formula, space group, functional, V/N [Å3/atom]
MoB4, #194, DFT (LDA), 8.0
HfSnO4, #88, DFT-PBEsol, 11.3